Computed values

* calcium metaantimonate (C2/m, #12), constrained to the CaV2O6 lattice: DD-RSH-CAM+SOC theoretical band gap 4.97 eV; vs observed: unstrained CaSb2O6 (layered structure, P-31m): band gap 3.6 eV
* Au2HgScSi2 (P-6m2, #187), (0001)-plane biaxial strain: +4.5%: r2SCAN+SOC theoretical band gap 0.00 eV